wolframite-type GaTaO₄ was studied in LAK, where its median photon energy of the optical transitions equals 9.082 eV. SnZrO3 [Amm2] was studied in GGA-PBEsol, where its median photon energy of the optical transitions equals 5.952 eV.